| Formula | Space group | Case | Method | Calculated E_g [eV] |
|---|---|---|---|---|
| Li2AgBiBr6 | R3, #146 | +2% isotropic strain within the (0001) plane | HSE12s | 3.66 |